Computed values

Task: estimate the r2SCAN+rVV10 result for Ag₂O₅SbSc (space group No. 143).
Answer: magnetic moment 0.0 μB per atom

Task: estimate the DFT (r2SCAN) result for Al₈Fe₃Pd₄ (space group No. 221).
Answer: magnetic moment 0.1 μB per atom

Task: estimate the r2SCAN+rVV10 result for Al2Si2O5(OH)4 (space group Cc).
Answer: magnetic moment 0.0 μB per atom

Q: What does DFT (r2SCAN) give for N₃Si₂Y (space group No. 62)?
A: The magnetic moment is 0.0 μB per atom.

Task: estimate the r2SCAN+rVV10 result for InPtRhSb (space group No. 31).
Answer: magnetic moment 0.0 μB per atom

Q: What does DFT (r2SCAN) give for Mn2CoGeC (space group P4/mmm)?
A: The magnetic moment is 0.0 μB per atom.

Task: estimate the DFT (r2SCAN) result for InN₆W₂Y (space group No. 60).
Answer: magnetic moment 0.0 μB per atom

Q: What does DFT (r2SCAN) give for MoN₄ReZr₂ (space group No. 31)?
A: The magnetic moment is 0.0 μB per atom.

Q: What does r2SCAN+rVV10 give for Zn2OSe (space group P21)?
A: The magnetic moment is 0.0 μB per atom.

Task: estimate the DFT (r2SCAN) result for H₃Mn₄N (space group No. 221).
Answer: magnetic moment 0.0 μB per atom

Task: estimate the DFT (r2SCAN) result for wurtzite LaN (space group No. 186).
Answer: magnetic moment 0.0 μB per atom

Task: estimate the DFT (r2SCAN) result for B₁₂MoTi₃V₂ (space group No. 191).
Answer: magnetic moment 0.0 μB per atom